Computed values

| crystal | space group | functional | result |
|---|---|---|---|
| Nb3YN6 | Cm | r²SCAN | density 5.28 g/cm³; cohesive energy 6.42 eV/atom |
| LaNiCu4 | P-6m2 | r²SCAN | density 8.29 g/cm³; energy above competing phases -3 meV/atom; cohesive energy 4.20 eV/atom; states at Fermi level 0.47 per eV per atom |
| Ga4Cu6S9 | Cm | r²SCAN | density 4.61 g/cm³; energy above competing phases 44 meV/atom; cohesive energy 3.82 eV/atom; states at Fermi level 0.01 per eV per atom |
| Fe2TlP2 | I4/mmm | r²SCAN | density 6.46 g/cm³; cohesive energy 3.82 eV/atom; states at Fermi level 0.381 per eV per atom |